DFT-PBEsol predicts that orthorhombic Fe3CoB4 [Imm2, orthorhombic] has a density of states within about 0.2 eV of the Fermi level of 0.622 states/eV per atom, a spin polarisation near the Fermi level of -52.54 % and a largest spin moment on one atom of 1.483 μB.

WC predicts that fluorite-type AuGa2 has a density of states within about 0.2 eV of the Fermi level of 0.327 states/eV per atom and a mean Fermi velocity of 11.23 10⁵ m/s.

DFT-PBEsol gives AgIn [Pm-3m] a density of states within about 0.2 eV of the Fermi level of 0.391 states/eV per atom, a mean Fermi velocity of 11.60 10⁵ m/s and an energy relative to the P4/mmm structure of 30.33 meV/atom.

DFT-PBEsol predicts that Ru4GeSi [P-6m2] has a density of states within about 0.2 eV of the Fermi level of 1.339 states/eV per atom, a spin polarisation near the Fermi level of -20.40 % and a largest spin moment on one atom of 0.445 μB.

DFT-PBE predicts that tetragonal Nb4TaN5 [I4/mmm, tetragonal] has a density of states within about 0.2 eV of the Fermi level of 0.494 states/eV per atom.

DFT (r2SCAN) predicts that W2AgPt [Pmm2] has a density of states within about 0.2 eV of the Fermi level of 0.465 states/eV per atom and a mean Fermi velocity of 4.653 10⁵ m/s.

DFT-PBEsol predicts that monoclinic FeCoB2 [P21/m, monoclinic] (under +1.2% shear between [100] and [010]) has a density of states within about 0.2 eV of the Fermi level of 0.668 states/eV per atom, a spin polarisation near the Fermi level of -67.26 %, a largest spin moment on one atom of 0.978 μB, an energy relative to the unstrained cell of 0.666 meV/atom and a shear stress of 2.365 GPa.

rev-vdW-DF2 predicts that rhombohedral PbSnCS [R3m, rhombohedral] (remark: doubtful) has a density of states within about 0.2 eV of the Fermi level of 0.130 states/eV per atom.